Simulation summary

When FeCu4CoAl6 in Amm2 is calculated with HSE06, the average volume per atom is 12.5 A^3/atom.

We ran PBEsol on tetragonal ordered PdCoSi0.75Ge0.25 in I4mm and found that its average volume per atom is 12.6 A^3/atom.

When tetragonal SnPb4S2Te3 in I4mm ((001) in-plane biaxial strain of +0.8%) is calculated with PET-OMAD-S (machine-learned potential), the average volume per atom is 30.5 A^3/atom.

We ran PBEsol on orthorhombic AgCuZnSnTe4 in Aem2 and found that its average volume per atom is 29.6 A^3/atom.

When trigonal Cu2AuTe6 in P-31m is calculated with PBEsol, the average volume per atom is 23.7 A^3/atom.

We ran PBEsol on cubic CaMgPt4 in F-43m and found that its average volume per atom is 17.6 A^3/atom.

When hexagonal Ag12Al5Sn in P-62m is calculated with HSE06, the average volume per atom is 17.3 A^3/atom.

We ran LDA on CoNi4 in I4/m and found that its average volume per atom is 10.0 A^3/atom.